Computed values

Br interstitial migration in Si2Ti in Cmcm (at rest Br takes a site of Si and pushes that atom out) was studied in PBEsol on rescaled r²SCAN geometries (remark: not checked against measurements; the lowest interstitial has a host atom off its site, which may take a high barrier to reach; the small cell strains the saddle, raising its energy; one hop wasn't confirmed by a DFT saddle, so a barrier may be higher; a lower path may have been missed; reaching this path from the most stable site may cost more), where its classical (010) in-plane migration barrier (no ZPE) equals 1.41 eV and its diffusion barrier in the (010) plane with r2SCAN zero-point correction equals 1.41 eV.